Computed values

| Formula | Space group | Method | States at the Fermi level [per eV per atom] |
|---|---|---|---|
| Li3Cu4SnO8 | C2/m | r2SCAN | 0.11 |
| MgHf2Rh4Sn | R-3m | r2SCAN | 0.63 |
| Ba3Bi | P21/m | r2SCAN+rVV10 | 0.32 |
| Rh7Sn | Fm-3m | r2SCAN | 0.91 |
| Th2Rh5Ge2 | P4/mmm | r2SCAN | 0.32 |
| V2CrAs4 | C2/m | r2SCAN | 0.42 |
| Zr5ZnSb2 | I4/mcm | r2SCAN | 0.60 |
| ScRu4Ge3 | I4/mmm | r2SCAN | 0.20 |
| Ca3Cu6Ga2 | Im-3m | r2SCAN | 0.57 |
| Nb4MoSi3 | I4/mcm | r2SCAN | 0.61 |
| PtAsSe4 | C2/m | r2SCAN+rVV10 | 0.43 |
| UCu4Au | F-43m | r2SCAN | 0.58 |